First-principles data

Task: estimate the r2SCAN on HSE06 geometries result for the (N_C–V_Si) defect complex in 3C-silicon carbide (F4̄3m) (3C phase, defect charge -1, total spin 1, near-C3v symmetry).
Answer: total carbon spin population 1.93 electrons, total nitrogen spin population 0.00 electrons and total silicon spin population 0.07 electrons

Q: What does BEEF-vdW on rev-vdW-DF2 geometries give for an ordered monolayer of the phosphonic acid C12H27O3P (R-PO(OH)2 → RPO3H* + H*, R = dodecyl, H* on a surface anion) on clean AlN(101̄0) surface (remark: not checked against measurements; a small difference, which magnifies errors; at one density or more, protons moved, so the layer isn't quite the equation's product; at one density or more, the molecules pull a cation off the surface, and may etch it)?
A: The energy change per molecule added on taking the packing density from 3.24 to 4.32 per nm² (negative if energy is released) is -3.1 eV.

Task: estimate the PBEsol result for the Co solute atom at the (111) surface of copper (Fm3̄m) (stepped (557) surface, no reconstruction, close-packed A steps separated by 12.4 Å terraces, one step-edge Cu replaced by Co every 7.6 Å along the edge).
Answer: atomic magnetic moment of cobalt 1.6 μ_B

Task: estimate the r2SCAN+rVV10 result for an N atom (in C6H18AlN3; bonded to 2 C and Al; one of 2 alike) of reacted Al(NMe2)3 (turned into C6H18AlClN3 (with Cl from the slab, on Si)) on Si(100)-(2×1):Cl with Cl–Si–Si–Cl dimers (at a coverage of 0.85/nm²) (remark: other products may be lower).
Answer: minimum bond distance r_min(N–C) 1.44 angstrom, max. N-C bond distance 1.45 angstrom, internuclear distance of the nitrogen-aluminum bond 1.79 angstrom and height relative to the topmost heavy atom of the surface before adsorption 2.3 angstrom